{"compound": "Ru(0001) with one hcp-bound O atom per four top-layer Ru atoms (2×2 periodicity)", "system": "C atom (bonded to H, O and C) of intact adsorbed MeCHO, surface coverage 0.99 nm⁻²", "method": "PBEsol ΔSCF on r²SCAN+rVV10 geometries", "remark": "not checked against measurements", "core-level C 1s binding-energy shift (relative to C bonded to H, O and C in gaseous MeCHO, after adding the adsorbate-free surface's work function) [eV]": -3.19}
{"compound": "InGaZnO4 (amorphous, quench rate = 270 K/ps)", "system": "O atom (neighbours Ga at 1.84 Å (which has 4 O), Ga at 2.00 Å (4 O), In at 2.21 Å (5 O); 2.5 Å from the defect) at an O vacancy (charge +1; the missing O was bonded to 1 In and 2 Ga; nearest metals Ga at 1.5 Å, Ga at 1.7 Å, In at 2.4 Å, In at 3.4 Å and In at 3.7 Å)", "method": "HSE06 on r²SCAN geometries", "remark": "a learned potential made the glass; this form is never the stable one in HSE06", "s-projected atomic spin population (PAW sphere) [electrons]": 0.015, "p-orbital spin population in the atom's PAW sphere [electrons]": 0.079}